Calculated properties

## Th₂N₂Po (space group I4/mmm)
r2SCAN + spin-orbit coupling results
valence-band spin splitting: 0.00 meV
spin-splitting parameter α of the valence band: 0.00 eV Å
spin splitting of the conduction band: 0.00 meV
spin-splitting strength α in the conduction band: 0.00 eV Å

## FeCrIrO₆ (space group P3̄1c)
r2SCAN+U results
mean atoms-in-molecules (AIM) charge on Fe: 2.00 e
mean atoms-in-molecules (AIM) charge on Cr: 1.95 e
mean atoms-in-molecules (AIM) charge on Ir: 2.18 e
mean atoms-in-molecules (AIM) charge on O: -1.02 e

## NiMnF₆ (space group R3̄)
r2SCAN+U results
C11: 79.7 GPa
C12: -8.5 GPa
C13: 35.9 GPa
C33: 117 GPa
C44: 60.7 GPa
C14: -26.2 GPa

## Cd₂MnTe₃ (space group P3m1)
r2SCAN+rVV10 results
magnetization M: 0.0 μ_B/atom

## Cr6CN2 (space group P-31m)
DFT-r2SCAN results
largest local spin moment inside an integration sphere: 1.94 μB

## InCrVF₆ (space group P312)
DFT-HSE06 results
largest unsigned sphere-projected magnetic moment among chromium sites: 2.46 μB
largest unsigned sphere-projected magnetic moment among vanadium sites: 2.29 μB

## La₄Mg₃In (space group R3̄m)
DFT-r2SCAN results
plasma frequency ω_p: 2.43 eV
√⟨v_F²⟩: 2.46 ×10⁵ m/s
λ × ρ_0: 22.3 ×10⁻¹⁶ Ω m²
lowest plasma frequency ω_p: 2.14 eV
maximum Drude plasma frequency: 2.57 eV
resistivity–mean free path product along the best axis: 19.8 ×10⁻¹⁶ Ω m²

## Li₂CrHfS₄ (space group P2/m)
DFT-r2SCAN results
E_f: -1.5 eV per atom